Simulation summary

Formula  Case  Functional  Remark  Nd dopant segregation energy from the center of the film (negative favors segregation) [eV per Nd]
free-standing (100) slab of polar orthorhombic (Pca21) Hf0.5Zr0.5O2 with 6 cation layers  P along c, Hf/Zr alternating planes, 1×2, bare, 2×Nd_Hf and 1×V_O per 51 Å² cell, dopants in cation layer 2 from the undoped film's lower-vacuum-level face  one-shot HSE06 on r2SCAN+rVV10 orbitals and geometries  the same calculation in r2SCAN+rVV10 missed its lab check; the doped film is only metastable; the doped film is only metastable with the dopants in the middle  -0.063